Simulation summary

diamond cubic elemental silicon (Fd-3m), Zn at a substitutional site, charge -1, spin 1/2, about Cs symmetry, nucleus: Si with 4 Si at 2.36 Å, 7.73 Å from the atom with the most spin, mean of 2 alike; PBEsol on HSE06 geometries (remark: the isotropic part lacks core polarization); isotropic ²⁹Si hyperfine coupling a -4.55 MHz; axial ²⁹Si hyperfine coupling b (A∥ = a + 2b) -1.67 MHz
4H-carborundum (P63mc), vacancy on the C sublattice complexed with substitutional F on the C site, 4H polytype, charge 0, spin 1/2, on the quasi-cubic site of C and the quasi-cubic site of C, about C1 symmetry, nucleus: Si with 4 C at 1.87 to 1.89 Å, 2.9 Å from the atom with the most spin; HSE06 (remark: the isotropic part lacks core polarization); isotropic ²⁹Si hyperfine coupling a -32.9 MHz; axial ²⁹Si hyperfine coupling b (A∥ = a + 2b) -1.84 MHz
quartz (silicon(IV) oxide) (P3221), substitutional Ir on the Si site, charge -3, spin 1, about C1 symmetry, nucleus: Si with 3 O at 1.66 to 1.68 Å and 1 Ir at 2.23 Å, 2.23 Å from the atom with the most spin; HSE06 (remark: the ground state is unsure; the isotropic part lacks core polarization); isotropic ²⁹Si hyperfine coupling a 24.0 MHz; axial ²⁹Si hyperfine coupling b (A∥ = a + 2b) -1.12 MHz
β-trisilicon tetranitride, substitutional P on the Si site complexed with substitutional O on the N site, charge -1, spin 1/2, on the N site with 3 Si at a mean 1.73 Å, about C1 symmetry, nucleus: Si with 4 N at 1.73 to 1.75 Å, 2.88 Å from the atom with the most spin; PBEsol on HSE06 geometries (remark: this charge is never the stable one; the isotropic part lacks core polarization); isotropic ²⁹Si hyperfine coupling a -35.1 MHz; axial ²⁹Si hyperfine coupling b (A∥ = a + 2b) -2.25 MHz
sinoite (disilicon dinitride oxide), vacancy on the N sublattice complexed with substitutional Al on the Si site, charge -1, spin 1/2, about C1 symmetry, nucleus: Si with 1 O at 1.63 Å and 3 N at 1.70 to 1.73 Å, 2.95 Å from the atom with the most spin; r2SCAN on HSE06 geometries (remark: the isotropic part lacks core polarization); isotropic ²⁹Si hyperfine coupling a -31.9 MHz; axial ²⁹Si hyperfine coupling b (A∥ = a + 2b) -2.20 MHz